Simulation summary

crystal, space group, functional, arithmetic mean of the Voigt and Reuss shear moduli [GPa], E_VRH [GPa], maximum phonon frequency at Γ (simulation cell) [1/cm], energy relative to the composition-weighted average of RbSc5Te8 and RbSc5Se8 in their C2/m forms [meV/atom], Poisson's ratio from the Hill-averaged bulk and shear moduli, "speed of sound (longitudinal, polycrystalline) [km/s]"
monoclinic RbSc5Te4Se4, Cm, PET-OMat-S (machine-learned potential), 17.83, 45.35, 273.8, 11.10, 0.272, 3.521